{"formula": "ZrCp(NMe2)3 adsorbed on bare α-quartz SiO2(0001), closed by siloxane bridges", "case": "molecular adsorbate, areal density 0.70 nm⁻²", "xc": "ωB97M-V//r2SCAN+rVV10", "remark": "not checked against measurements", "adsorption energy, defined as E(adsorbate/surface) − E(surface) − E(free adsorbate) [eV]": -0.76}
{"formula": "amorphous InGaZnO4", "case": "H atom (neighbours Ga at 1.67 Å (which has 3 O), Zn at 1.69 Å (3 O); nearest O at 2.48 and 2.51 Å; H at 2.27 Å) at an O vacancy holding two H (charge 0; as two H on metals; the missing O was bonded to 3 In and 1 Ga; nearest metals Ga at 1.7 Å, In at 2.1 Å, In at 2.3 Å, In at 2.6 Å and Zn at 3.4 Å)", "xc": "LAK on r2SCAN geometries", "remark": "such values missed their lab check, which had only other elements; a learned potential made the glass", "²H quadrupole coupling C_Q (eQV_zz/h) [MHz]": 0.098, "asymmetry η_Q of the quadrupole coupling tensor": 0.03}